ScCoC2 (P4/nmm): calculated and measured properties

Lattice constant c: calculated: DFT (r2SCAN) 7.174 Å | experiment: 7.292 Å (PbFCl-type or UCoC2-type structure)
Lattice constant a: calculated: DFT (r2SCAN) 3.339 Å | experiment: 3.334 Å (PbFCl-type or UCoC2-type structure)